{"compound": "Si5C3", "space_group": "Pm", "method": "WC", "DOS within ~0.4 eV of E_F [states/eV per atom]": 0.135}
{"compound": "trigonal As2MoNb", "space_group": "P-3m1, No. 164", "system": "tin dopant on an arsenic site (site 2 of 2), on 1 of 16 sublattice sites", "method": "LAK", "DOS within ~0.4 eV of E_F [states/eV per atom]": 0.455}
{"compound": "orthorhombic ordered Zr0.5Ti0.5Si", "space_group": "Pmc2_1, No. 26", "system": "hafnium dopant on a zirconium site, 25% Hf-doped", "method": "DFT-r2SCAN", "DOS within ~0.4 eV of E_F [states/eV per atom]": 0.342}
{"compound": "CuAl2-type RhZr2", "system": "gold dopant on a rhodium site, on 1 of 8 sublattice sites", "method": "DFT (LDA)", "DOS within ~0.4 eV of E_F [states/eV per atom]": 1.255}
{"compound": "trigonal BaSi2", "method": "DFT-r2SCAN", "DOS within ~0.4 eV of E_F [states/eV per atom]": 0.307}
{"compound": "rhombohedral ordered Sn0.25Ge0.75", "space_group": "R3m, No. 160", "system": "neutral tin vacancy, periodic cell with 28 atoms", "method": "TPSS", "DOS within ~0.4 eV of E_F [states/eV per atom]": 0.251}
{"compound": "rhombohedral HfOs", "space_group": "R-3m, No. 166", "system": "+2% biaxial strain in the (111) plane", "method": "DFT-PBE", "DOS within ~0.4 eV of E_F [states/eV per atom]": 0.163}
{"compound": "monoclinic Al2C3Zr5", "space_group": "C2/m, No. 12", "method": "DFT-PBE", "DOS within ~0.4 eV of E_F [states/eV per atom]": 0.349}
{"compound": "orthorhombic Ge4Pb3Sn", "space_group": "Amm2, No. 38", "method": "DFT (LDA)", "DOS within ~0.4 eV of E_F [states/eV per atom]": 0.148, "maximum phonon frequency at Γ (simulation cell) [cm⁻¹]": 219.2}
{"compound": "Sr2TiFeO6", "space_group": "P4/mmm", "method": "DFT (LDA)", "DOS within ~0.4 eV of E_F [states/eV per atom]": 0.176, "spin polarization ratio near the Fermi energy [%]": -52.24, "max. atomic spin moment m_s [Bohr magnetons]": 2.650}
{"compound": "G-phase Al12Mn", "system": "nickel dopant on an aluminum site, on 1 of 24 sublattice sites", "method": "DFT-PBEsol", "DOS within ~0.4 eV of E_F [states/eV per atom]": 0.405}
{"compound": "W2Mo", "space_group": "I4/mmm", "system": "Fe substituting for W, 1 in 18", "method": "DFT-PBEsol", "DOS within ~0.4 eV of E_F [states/eV per atom]": 0.707}
{"compound": "HfTiGe2Si2", "space_group": "F222", "method": "DFT-PBEsol", "DOS within ~0.4 eV of E_F [states/eV per atom]": 0.335}
{"compound": "hexagonal MoN2Zr", "space_group": "P-6m2, No. 187", "method": "DFT-PBE", "DOS within ~0.4 eV of E_F [states/eV per atom]": 0.420}
{"compound": "Rb", "space_group": "Im-3m", "system": "Ba substituting for Rb, 1 in 32", "method": "DFT-PBE", "DOS within ~0.4 eV of E_F [states/eV per atom]": 0.967}
{"compound": "trigonal C2SiTa", "space_group": "P3m1, No. 156", "system": "boron dopant on a silicon site, 25% B-doped", "method": "SCAN", "DOS within ~0.4 eV of E_F [states/eV per atom]": 0.348}